DFT results

clean TiN(100) surface, reaction Mo(C6H6)2 → C12H11Mo* + H* (by C-H scission, on the surface's metal atoms) at a full inhibitor layer of aniline (bound by aniline → C6H6N* + ½ H2; 4.5 per nm²), at a gas pressure of 10 Pa, in a 1.78 nm² simulation cell
functional: transition-state theory on r²SCAN+rVV10
remark: not checked against measurements; a spectator ligand has slipped on or left its metal; other bonds change too; with estimated vibrations
log10(k_−1/s⁻¹) for the reverse step at 250 °C: 12.2

bare W(110) surface, reaction HfI4 → HfI3* + I* at a full inhibitor layer of 3-hexyne (bound by hexyne → C6H9* + ½ H2; 3.4 per nm²), less one molecule per cell,, at a gas pressure of 10 Pa, in a 1.48 nm² simulation cell
functional: transition-state theory on rev-vdW-DF2//r²SCAN+rVV10
remark: not checked against measurements; an unconfirmed saddle; with estimated vibrations
log10(k_−1/s⁻¹) for the reverse step at 250 °C: 10.7
lg of the reactive collision probability at the surface at 250 °C: 0.0

amorphous Si3N4 with 4.3 NH2 and 4.3 NH per nm², reaction [C4H10N]H* + HfCp(NMe2)3 → [C4H10N]Hf(C5H5)(NMe2)2* + HNMe2 (HfCp(NMe2)3 = (cyclopentadienyl)tris(dimethylamido)hafnium) at a full inhibitor layer of butylamine (bound by BuNH2 → C4H11N*; 1.7 per nm²), 1.16 nm² cell, gas at 10 Pa
functional: transition-state theory on rev-vdW-DF2//r²SCAN+rVV10
remark: not checked against measurements; a product has no bond to the surface, and might desorb; an unconfirmed saddle; its edge-sharing tetrahedra may be unusually reactive; one patch of a glass that a learned potential made; other bonds change too; the slab has a lower form; with estimated vibrations
log10(k_−1/s⁻¹) for the reverse step at 250 °C: 10.1

amorphous Al2O3 with 7.2 OH per nm², reaction [C4H9O3P]H* + Mo(NtBu)2(NMe2)2 → [C4H9O3P]Mo(NtBu)2(NMe2)* + HNMe2 (Mo(NtBu)2(NMe2)2 = bis(tert-butylimido)bis(dimethylamido)molybdenum) at a full inhibitor layer of butylphosphonic acid (bound by BuPO3H2 + OH* → PC4H10O3* + H2O; 5.4 per nm²), 1.11 nm² cell, gas at 10 Pa
functional: transition-state theory on ωB97M-V//r²SCAN+rVV10
remark: not checked against measurements; a chelated product may be lower; one patch of a glass that a learned potential made; the reference layer relaxed to a lower form; the slab has a lower form; with estimated vibrations
log10(k_−1/s⁻¹) for the reverse step at 250 °C: 7.9
activation energy from the local Arrhenius slope for gaseous product desorption at 250 °C: 0.23 eV
common logarithm of k_des in s⁻¹ for the volatile product at 250 °C: 11.3